crystal  symmetry  theory  result  measured
intermetallic Nb3Mo  P4/mmm  DFT (r2SCAN)  width of the energy range where the principal components of Re ε differ in sign 0.00 eV; average interband dielectric loss factor ε″ over the 800–2500 nm band 21  -
C17H18O  P-1  DFT (r2SCAN)  r²SCAN bandgap excluding SOC 3.80 eV  -
La4CrOS6  Cm  r2SCAN shifted to the HSE06 gap  long-wavelength refractive index 2.45; electronic contribution to the dielectric constant 5.98; index of refraction at 589 nm 2.59; birefringence Δn at long wavelengths 0.043; birefringence value (Δn) at λ = 589 nm 0.073; direct absorption onset at α = 1 μm⁻¹ 2.17 eV  -
C14H16CuN8O10  P-1  r2SCAN+rVV10  modulus of rigidity (G) 12.0 GPa; modulus of elasticity 31.5 GPa; negative ratio of transverse to axial strain 0.31; crystal density 1.92 g/cm^3; bulk modulus (K) 21.2 GPa; universal elastic anisotropy (AU) 7.0  -
intermetallic Y3Rh2Cu  P4/mmm  DFT (r2SCAN)  yttrium 4d occupation number per atom 2.1; DOS-weighted average of E − EF over occupied Y 4d states -2.35 eV; rhodium 4d occupation number per atom 8.4; DOS-weighted average of E − EF over occupied Rh 4d states -2.46 eV; copper 3d occupation number per atom 9.7; DOS-weighted average of E − EF over occupied Cu 3d states -3.13 eV  -
intermetallic Sr2In2Ga  C2/m  DFT (r2SCAN)  optical reflectivity R at 450 nm 57 %; optical reflectivity R at 550 nm 57 %; optical reflectivity R at 633 nm 55 %; optical reflectivity R at 650 nm 55 %  -
lanthanum rhodium telluride (La4RhTe3)  P2/c  r2SCAN+rVV10  plasma energy 1.22 eV; √⟨v_F²⟩ 1.81 ×10⁵ m/s; λ × ρ0 66.5 ×10⁻¹⁶ Ω m²; plasma frequency along the direction where it is lowest 1.09 eV; maximum Drude plasma frequency 1.30 eV; best-axis ρλ 61.4 ×10⁻¹⁶ Ω m²  -
CsFeP2S7  C2  DFT (r2SCAN)  average iron spin moment with its induced spin polarisation included 4.91 μ_B  -
intermetallic LaPtAuSn2  P4/nmm  DFT (r2SCAN)  optical reflectivity R at 450 nm 46 %; optical reflectivity R at 550 nm 50 %; optical reflectivity R at 633 nm 49 %; optical reflectivity R at 650 nm 49 %  -
Ca2YbSbBr3  P4/mmm  r2SCAN+rVV10  electron density-of-states effective mass 0.83 m₀; effective density of states at the conduction band edge at room temperature 1.9e+19 cm⁻³; energy difference between the first and second conduction bands 0.00 eV; effective mass (holes) 26 m₀; mdh* 19 m₀; 300 K effective density of valence-band states NV 2.1e+21 cm⁻³  -
intermetallic Ti12CuAl3  P4/mmm  DFT (r2SCAN)  E_f -0.2 eV atom⁻¹  -
NaLiWF6  C2/c  r2SCAN+U  nearest-neighbour Li–F distance 1.96 Å; nearest-neighbour W–F distance 1.96 Å; nearest-neighbour Na–F distance 2.27 Å  -
olivine LiInGeO4  -  DFT (r2SCAN)  modulus of rigidity (G) 56.9 GPa; modulus of elasticity 144 GPa; negative ratio of transverse to axial strain 0.27; crystal density 5.25 g/cm^3; bulk modulus (K) 104 GPa; universal elastic anisotropy (AU) 0.11  -
LiMg2OsH7  P63/mmc  hybrid DFT (HSE06)  calculated Eg^dir 4.58 eV; calculated Eg (with SOC) 4.44 eV; calculated lowest direct energy gap with spin–orbit effects 4.44 eV  -
Rb4SiO4  C2/c  DFT (r2SCAN)  mean atomic volume 20 Å^3/atom  -
BaTiO3  Amm2  DFT (r2SCAN)  CBM effective mass 1.00 m₀  BaTiO3 (P4mm): electron mass 6.5 m_e (n-type)